monoclinic Ti₂O₃ (titanium(III) oxide) [C2/c] (bands: r2scan, kelvin: 600) was studied in r²SCAN+DMFT on the frontier bands at 600 K, paramagnetic, where its paramagnetic band gap from DMFT on the frontier bands equals 0.0 eV and its long-lived local moment from DMFT on the frontier bands equals 0.40 Bohr magnetons. Experimentally, Ti2O3 (R-3c) has a band gap of 0.1 eV.
Within r²SCAN+rVV10, triclinic TaTe₅Y₂ [P-1] is found to have an atomic volume of 32 Å³ per atom.
SrIn2GeO6 [Iba2] was studied in DFT-r2SCAN, where its theoretical density equals 5.96 g cm⁻³, its energy above the lowest-energy combination of other phases equals 41 meV atom⁻¹ and its cohesive energy equals 4.92 eV atom⁻¹.
Within DFT-PBEsol, Ta3Fe3BiSb2 [P3m1] is found to have an atomic volume of 17 Å³ per atom.
Ti4Mn2AlC5 [P63/mmc] was studied in DFT-r2SCAN, where its atomic volume equals 11 Å³ per atom.
cubic HgS₄Sc₂ [Fd-3m] was studied in DFT-r2SCAN, where its heat of formation equals -1.6 eV atom⁻¹.
Within DFT-r2SCAN, monoclinic AlLa₂O₆Sc [P2₁/c] is found to have a heat of formation of -3.7 eV atom⁻¹.
Within DFT-r2SCAN, triclinic CoFeLiMg₂S₅ [P1] is found to have a calculated Eg (direct) of 1.33 eV.
Within DFT-r2SCAN, MnRhTe [F-43m] is found to have a theoretical density of 8.20 g cm⁻³, an energy above the lowest-energy combination of other phases of 25 meV atom⁻¹, a cohesive energy of 4.10 eV atom⁻¹ and a density of states at the Fermi level of 0.43 per eV per atom.
Within r²SCAN+rVV10, orthorhombic CoMo₃P₄ [Pmn2₁] is found to have a theoretical density of 7.17 g cm⁻³, an energy above the lowest-energy combination of other phases of 14 meV atom⁻¹, a cohesive energy of 5.32 eV atom⁻¹ and a density of states at the Fermi level of 0.39 per eV per atom.
tetragonal Ge₂NdRh₂ [I4/mmm] was studied in DFT-r2SCAN, where its heat of formation equals -1.0 eV atom⁻¹.
monoclinic C₃Cr₅Mg₂ [P2₁/m] was studied in DFT-r2SCAN, where its atomic volume equals 12 Å³ per atom.
MnPt2 [I41/amd] was studied in DFT-r2SCAN, where its theoretical density equals 16.51 g cm⁻³, its energy above the lowest-energy combination of other phases equals 1 meV atom⁻¹, its cohesive energy equals 5.46 eV atom⁻¹ and its density of states at the Fermi level equals 0.35 per eV per atom.
Within DFT-r2SCAN, cubic N₂TaZn [Fd-3m] is found to have a theoretical density of 10.86 g cm⁻³, an energy above the lowest-energy combination of other phases of 299 meV atom⁻¹, a cohesive energy of 5.35 eV atom⁻¹ and a density of states at the Fermi level of 0.29 per eV per atom.
Within DFT-r2SCAN, tetragonal HfTe [I4₁md] is found to have a theoretical density of 10.82 g cm⁻³, an energy above the lowest-energy combination of other phases of 66 meV atom⁻¹, a cohesive energy of 5.06 eV atom⁻¹ and a density of states at the Fermi level of 0.05 per eV per atom.
Within DFT-r2SCAN, BaMn2SbP [Cmcm] is found to have a calculated E_gap of 0.6 eV.
The (213) facet of tetragonal Li₅SbTe [I4₁md] was studied in r²SCAN+rVV10, where its surface formation energy equals 0.6 J/m^2.
Within DFT-r2SCAN, FeCoAu2 [P4/mmm] is found to have a maximum magnetic moment on an individual atom of 3.29 Bohr magnetons, a μ_0M_s of 1.02 T, a magnitude of the spin polarization at the Fermi level of 35 % and an energy of the lowest non-ferromagnetic order relative to the ferromagnetic state of 58 meV per magnetic atom.
orthorhombic CoO₃Sb [Pca2₁] was studied in r²SCAN+U+rVV10, where its heat of formation equals -1.4 eV atom⁻¹.
Within DFT-r2SCAN, BaV4TlAs4 [P4/mmm] is found to have a heat of formation of -0.6 eV atom⁻¹.
Within r²SCAN+U+rVV10, orthorhombic KMnCl₃ (potassium manganese chloride) [Pnma] is found to have a shear modulus μ of 16 GPa and a Young's modulus of elasticity of 42 GPa.
monoclinic BiPd₂S₆Zr [Pm] was studied in r²SCAN+rVV10, where its theoretical density equals 5.40 g cm⁻³, its energy above the lowest-energy combination of other phases equals 62 meV atom⁻¹, its cohesive energy equals 4.38 eV atom⁻¹ and its density of states at the Fermi level equals 0.04 per eV per atom.
Within r²SCAN+DMFT at 600 K with a fixed double counting, paramagnetic, FePt [Imma] (double counting: fixed, kelvin: 600) is found to have a DMFT gap in the paramagnetic phase of 0.0 eV, a largest long-time local moment (z component, paramagnetic DMFT) of 2.54 Bohr magnetons and a highest DMFT-calculated instantaneous local moment along the quantization axis of 2.79 Bohr magnetons. In the lab, FePt (P4/mmm) shows a band gap of 0 eV (metallic, no gap).
Within r²SCAN+rVV10, monoclinic Ag₂Bi₂O₃ [P2₁/c] is found to have a heat of formation of -0.9 eV atom⁻¹.